First-principles data

When the reaction CH3CCH* + O* → CH2CCH* + OH* on Mo(110) is calculated with harmonic transition-state theory on optB88-vdW//rev-vdW-DF2 (remark: the same calculation in rev-vdW-DF2 missed its lab check on barriers), the base-10 logarithm of the per-site forward rate constant in s⁻¹ at 200 °C and unit coverages is -5.1, the base-10 logarithm of the per-site forward rate constant in s⁻¹ at 300 °C and unit coverages is -2.0, the base-10 logarithm of the per-site forward rate constant in s⁻¹ at 400 °C and unit coverages is 0.2 and the log10 of the reverse rate constant in s⁻¹ at 300 °C, per site at unit coverages is 9.0.
We ran harmonic transition-state theory on rev-vdW-DF2 on the reaction NH3* → NH2* + H* on Ru(0001) precovered with 0.6 cymene per nm² (1.59 nm² cell, cymene: p-cymene) (remark: this method missed its lab check on clean surfaces' barriers) and found that its decadic logarithm of the forward rate coefficient in s⁻¹ at 200 °C is 1.6, its decadic logarithm of the forward rate coefficient in s⁻¹ at 300 °C is 3.5, its decadic logarithm of the forward rate coefficient in s⁻¹ at 400 °C is 5.0 and its log10 of the reverse rate constant in s⁻¹ at 300 °C, per site at unit coverages is 1.3.
When the reaction MoF5* + H* → MoF4* + HF* on Si-terminated tetragonal MoSi2(112) is calculated with harmonic transition-state theory on r²SCAN+rVV10//rev-vdW-DF2 (remark: the same calculation in rev-vdW-DF2 missed its lab check on barriers; only an estimate, as no saddle converged; further bonds break past the saddle), the base-10 logarithm of the per-site forward rate constant in s⁻¹ at 200 °C and unit coverages is -6.5, the base-10 logarithm of the per-site forward rate constant in s⁻¹ at 300 °C and unit coverages is -2.9, the base-10 logarithm of the per-site forward rate constant in s⁻¹ at 400 °C and unit coverages is -0.4 and the log10 of the reverse rate constant in s⁻¹ at 300 °C, per site at unit coverages is 6.1.
When the reaction SiH(CH3)2* → SiHCH3* + CH3* on Ir(111) is calculated with harmonic transition-state theory on rev-vdW-DF2 (remark: this method missed its lab check on barriers; the path may rise further; only an estimate, as no saddle converged; a reactant or product has no intact minimum; further bonds break past the saddle), the decadic logarithm of the forward rate coefficient in s⁻¹ at 200 °C is 10.9, the decadic logarithm of the forward rate coefficient in s⁻¹ at 300 °C is 11.1 and the decadic logarithm of the forward rate coefficient in s⁻¹ at 400 °C is 11.2.